Q: What does LAK on r2SCAN geometries give for an O atom (bonded to 1 In and 3 Zn at 1.92 to 2.27 Å) in amorphous InGaZnO4 of low density (4.75 g/cm³) (defect-free, quenched sample 4) (remark: such values missed their lab check; a learned potential made the glass)?
A: The oxygen-17 quadrupolar coupling C_Q is -0.47 MHz.